Simulation summary

* AlIn$_{3}$N$_{2}$P$_{2}$ (Amm2, No. 38), $\mathrm{V_{Al}}^{0}$, 32-atom simulation cell, with respect to the elemental phases: vdW-DF3-opt1 (remark: doubtful: it includes the strain energy of another functional's geometry) defect formation energy 3.36 eV
* TaNbRu5Co (P4/mmm), neutral Ru vacancy (next to 4 Nb and 8 Ru), 32-atom cell, from the pure elements: HSE06 (remark: doubtful: it includes the strain energy of another functional's geometry) defect formation energy 2.57 eV